Computed values

Task: estimate the B2GP-PLYP-D3(BJ)//ωB97X-D3(BJ) result for gaseous ReO2(NMe2) (name: (dimethylamido)dioxorhenium) (remark: not checked against measurements; spin-contaminated).
Answer: vertical ionization energy 8.46 eV

Q: What does r²SCAN give for CaF2-type nickel disilicide?
A: The cell parameter a is 5.3861 Å.
In the lab, it shows a = 5.416 Å (cubic).